Computed values

Within RPBE//rev-vdW-DF2, P3Sc7 in P63mc, No. 186 (remark: not checked against measurements) is found to have a harmonic Gibbs free energy of formation at 200 °C from solid Sc and black phosphorus of -0.940 eV per atom, a harmonic Gibbs free energy of formation at 300 °C from solid Sc and black phosphorus of -0.938 eV per atom and a harmonic Gibbs free energy of formation at 400 °C from solid Sc and black phosphorus of -0.936 eV per atom.
rhombohedral tetraboron carbide was studied in RPBE//rev-vdW-DF2 (remark: not checked against measurements), where its ΔG_f(200 °C), harmonic approximation equals -0.032 eV per atom, its ΔG_f(300 °C), harmonic approximation equals -0.032 eV per atom and its ΔG_f(400 °C), harmonic approximation equals -0.032 eV per atom.
Within RPBE//rev-vdW-DF2, Ti5Si4 in P41212 (remark: not checked against measurements) is found to have a ΔG_f(200 °C), harmonic approximation of -0.748 eV per atom, a ΔG_f(300 °C), harmonic approximation of -0.744 eV per atom and a ΔG_f(400 °C), harmonic approximation of -0.739 eV per atom.
Within optB88-vdW//rev-vdW-DF2, AlPd5 in Pnma, No. 62 (remark: not checked against measurements; counts from a falsely ferromagnetic state of an element) is found to have a ΔG_f(200 °C), harmonic approximation of -0.460 eV per atom, a ΔG_f(300 °C), harmonic approximation of -0.460 eV per atom and a ΔG_f(400 °C), harmonic approximation of -0.459 eV per atom.
RuI3 (ruthenium triiodide) in Pmmn, No. 59 was studied in optB88-vdW//rev-vdW-DF2 (remark: not checked against measurements), where its harmonic-phonon reaction free energy for formation from solid Ru and I2 gas (200 °C, 1 bar) equals -0.118 eV per atom, its harmonic-phonon reaction free energy for formation from solid Ru and I2 gas (300 °C, 1 bar) equals -0.058 eV per atom and its harmonic-phonon reaction free energy for formation from solid Ru and I2 gas (400 °C, 1 bar) equals 0.000 eV per atom.
B2 ScAl in Pm-3m was studied in r2SCAN+rVV10//rev-vdW-DF2 (remark: not checked against measurements; counts from a magnetic state of an element, which rev-vdW-DF2 finds nonmagnetic), where its ΔG_f(200 °C), harmonic approximation equals -0.471 eV per atom, its ΔG_f(300 °C), harmonic approximation equals -0.467 eV per atom and its ΔG_f(400 °C), harmonic approximation equals -0.464 eV per atom.
Within optB88-vdW//rev-vdW-DF2, δ-vanadium(III) nitride (remark: not checked against measurements; has imaginary modes) is found to have a harmonic-phonon reaction free energy for formation from solid V and N2 gas (200 °C, 1 bar) of -0.988 eV per atom, a harmonic-phonon reaction free energy for formation from solid V and N2 gas (300 °C, 1 bar) of -0.953 eV per atom and a harmonic-phonon reaction free energy for formation from solid V and N2 gas (400 °C, 1 bar) of -0.917 eV per atom.
Within optB88-vdW//rev-vdW-DF2, anti-CdI2-type ditantalum carbide (remark: not checked against measurements) is found to have a ΔG_f(200 °C), harmonic approximation of -0.611 eV per atom, a ΔG_f(300 °C), harmonic approximation of -0.606 eV per atom and a ΔG_f(400 °C), harmonic approximation of -0.601 eV per atom.
Within rev-vdW-DF2, Ru4Si3 in Pnma, No. 62 (remark: not checked against measurements) is found to have a ΔG_f(200 °C), harmonic approximation of -0.499 eV per atom, a ΔG_f(300 °C), harmonic approximation of -0.501 eV per atom and a ΔG_f(400 °C), harmonic approximation of -0.503 eV per atom.
rock-salt hafnium(III) nitride in Fm-3m, No. 225 was studied in r2SCAN+rVV10//rev-vdW-DF2 (remark: not checked against measurements), where its harmonic-phonon reaction free energy for formation from solid Hf and N2 gas (200 °C, 1 bar) equals -1.744 eV per atom, its harmonic-phonon reaction free energy for formation from solid Hf and N2 gas (300 °C, 1 bar) equals -1.696 eV per atom and its harmonic-phonon reaction free energy for formation from solid Hf and N2 gas (400 °C, 1 bar) equals -1.650 eV per atom.
D022 vanadium trialuminide was studied in rev-vdW-DF2 (remark: not checked against measurements), where its ΔG_f(200 °C), harmonic approximation equals -0.240 eV per atom, its ΔG_f(300 °C), harmonic approximation equals -0.232 eV per atom and its ΔG_f(400 °C), harmonic approximation equals -0.224 eV per atom.
Nb3Si2 in P4/mbm, No. 127 was studied in optB88-vdW//rev-vdW-DF2 (remark: not checked against measurements), where its ΔG_f(200 °C), harmonic approximation equals -0.536 eV per atom, its ΔG_f(300 °C), harmonic approximation equals -0.531 eV per atom and its ΔG_f(400 °C), harmonic approximation equals -0.526 eV per atom.
Within rev-vdW-DF2, TiP (titanium(III) phosphide) in P63/mmc, No. 194 (remark: not checked against measurements) is found to have a harmonic Gibbs free energy of formation at 200 °C from solid Ti and black phosphorus of -1.220 eV per atom, a harmonic Gibbs free energy of formation at 300 °C from solid Ti and black phosphorus of -1.214 eV per atom and a harmonic Gibbs free energy of formation at 400 °C from solid Ti and black phosphorus of -1.207 eV per atom.
Pd2Zn in Pnma, No. 62 was studied in RPBE//rev-vdW-DF2 (remark: not checked against measurements; counts from a falsely ferromagnetic state of an element), where its ΔG_f(200 °C), harmonic approximation equals -0.440 eV per atom, its ΔG_f(300 °C), harmonic approximation equals -0.438 eV per atom and its ΔG_f(400 °C), harmonic approximation equals -0.436 eV per atom.
Within r2SCAN+rVV10//rev-vdW-DF2, C49 zirconium disilicide (remark: not checked against measurements) is found to have a ΔG_f(200 °C), harmonic approximation of -0.678 eV per atom, a ΔG_f(300 °C), harmonic approximation of -0.676 eV per atom and a ΔG_f(400 °C), harmonic approximation of -0.673 eV per atom.
Within r2SCAN+rVV10//rev-vdW-DF2, α-molybdenum monoboride (remark: not checked against measurements) is found to have a ΔG_f(200 °C), harmonic approximation of -0.548 eV per atom, a ΔG_f(300 °C), harmonic approximation of -0.549 eV per atom and a ΔG_f(400 °C), harmonic approximation of -0.549 eV per atom.
hexagonal WC in P-6m2 was studied in r2SCAN+rVV10//rev-vdW-DF2 (remark: not checked against measurements), where its ΔG_f(200 °C), harmonic approximation equals -0.212 eV per atom, its ΔG_f(300 °C), harmonic approximation equals -0.210 eV per atom and its ΔG_f(400 °C), harmonic approximation equals -0.208 eV per atom.
Within RPBE//rev-vdW-DF2, Co2B in I4/mcm (remark: not checked against measurements) is found to have a ΔG_f(200 °C), harmonic approximation of -0.242 eV per atom, a ΔG_f(300 °C), harmonic approximation of -0.244 eV per atom and a ΔG_f(400 °C), harmonic approximation of -0.247 eV per atom.
Within rev-vdW-DF2, AlPd in P213, No. 198 (remark: not checked against measurements; counts from a falsely ferromagnetic state of an element) is found to have a ΔG_f(200 °C), harmonic approximation of -0.891 eV per atom, a ΔG_f(300 °C), harmonic approximation of -0.888 eV per atom and a ΔG_f(400 °C), harmonic approximation of -0.885 eV per atom.
Within rev-vdW-DF2, WC-type molybdenum monocarbide (remark: not checked against measurements) is found to have a ΔG_f(200 °C), harmonic approximation of -0.206 eV per atom, a ΔG_f(300 °C), harmonic approximation of -0.203 eV per atom and a ΔG_f(400 °C), harmonic approximation of -0.201 eV per atom.
Within optB88-vdW//rev-vdW-DF2, VCl3 (vanadium trichloride) in R-3, No. 148 (remark: not checked against measurements; has imaginary modes; open d shells are described poorly without a U) is found to have a harmonic-phonon reaction free energy for formation from solid V and Cl2 gas (200 °C, 1 bar) of -1.206 eV per atom, a harmonic-phonon reaction free energy for formation from solid V and Cl2 gas (300 °C, 1 bar) of -1.147 eV per atom and a harmonic-phonon reaction free energy for formation from solid V and Cl2 gas (400 °C, 1 bar) of -1.089 eV per atom.
MgNi2-type TaZn2 was studied in rev-vdW-DF2 (remark: not checked against measurements), where its ΔG_f(200 °C), harmonic approximation equals -0.045 eV per atom, its ΔG_f(300 °C), harmonic approximation equals -0.037 eV per atom and its ΔG_f(400 °C), harmonic approximation equals -0.028 eV per atom.
NiAs-type vanadium monophosphide in P63/mmc, No. 194 was studied in rev-vdW-DF2 (remark: not checked against measurements), where its harmonic Gibbs free energy of formation at 200 °C from solid V and black phosphorus equals -0.811 eV per atom, its harmonic Gibbs free energy of formation at 300 °C from solid V and black phosphorus equals -0.802 eV per atom and its harmonic Gibbs free energy of formation at 400 °C from solid V and black phosphorus equals -0.794 eV per atom.
Within rev-vdW-DF2, NbCl4 in C2/m (remark: not checked against measurements) is found to have a harmonic-phonon reaction free energy for formation from solid Nb and Cl2 gas (200 °C, 1 bar) of -1.143 eV per atom, a harmonic-phonon reaction free energy for formation from solid Nb and Cl2 gas (300 °C, 1 bar) of -1.079 eV per atom and a harmonic-phonon reaction free energy for formation from solid Nb and Cl2 gas (400 °C, 1 bar) of -1.016 eV per atom.